Simulation summary

formula	symmetry	case	theory	remark	maximum zone-center phonon frequency (no LO-TO splitting) [cm-1]
NdFeAuSi$_{3}$	P-6m2, #187	-	MACE-MPA-0 (machine-learned potential)	without LO-TO splitting	408
ScCu$_{2}$InO$_{4}$	C2/m, #12	+3% strain along the [001] axis, no transverse cell relaxation	DFT-PBEsol	without LO-TO splitting	656